Simulation summary

Task: estimate the HSE06 result for the Fe_{Ti} defect in rutile titanium(IV) oxide (remark: this method missed its lab check on levels).
Answer: zero phonon line (hole capture at charge -2) 2.60 eV, relaxation energy (hole capture at charge -2) 0.82 eV, mean phonon energy (hole capture at charge -2) 78 meV, lower bound on the Huang Rhys factor (hole capture at charge -2) 10.5, classical barrier to nonradiative capture (hole capture at charge -2) 0.95 eV and emission peak if radiative (hole capture at charge -2) 1.77 eV

Q: What does HSE06 give for interstitial O near the interface of SiO2 on Si(111) (0.7 Å into the Si from interface 1, bonded to 2 Si at charge 0, bonded to 2 Si at charge -2) (remark: one site in one model; one charge is only metastable; its rebonding leaves an atom further out short of a bond; this method missed its lab check)?
A: The transition level above valence band of Si (0/-1) is 3.58 eV, the transition level below conduction band of Si (0/-1) is -2.45 eV, the transition level above valence band of amorphous SiO2 (0/-1) is 7.08 eV, the transition level below conduction band of amorphous SiO2 (0/-1) is 0.39 eV, the transition level above valence band of Si (0/-2) is 2.46 eV and the transition level below conduction band of Si (0/-2) is -1.34 eV.